Calculated properties

We ran mBEEF on rubidium orthovanadate (space group P-43m, cubic) (remark: doubtful) and found that its hole eff. mass (directional harmonic avg.) is 2.878 m_e.